Compound & System & Method & Remark & Result \\
\hline
a-In-Ga-O (cation ratio In:Ga = 1:5) & O atom (bonded to 3 Ga at 1.87 to 2.03 Å), defect-free, melt-quenched sample 1 & r²SCAN & such values missed their lab check; a learned potential made the glass & NQCC C_Q for ¹⁷O 6.27 MHz; asymmetry parameter η of the electric field gradient tensor 0.64 \\
Ga2O3 in the amorphous state & O atom (bonded to 4 Ga; to 3 Ga without the defect; 3.51 Å from the defect) at interstitial H (charge -1; as H on metal; nearest metals Ga at 1.6 Å, Ga at 2.3 Å, Ga at 2.6 Å, Ga at 2.7 Å and Ga at 3.1 Å) & HSE06 on r2SCAN geometries & such values missed their lab check; a learned potential made the glass; usually not the lowest form at this charge; includes a lasting rearrangement of the glass; the sign means little, as η is near 1 & NQCC C_Q for ¹⁷O -3.30 MHz \\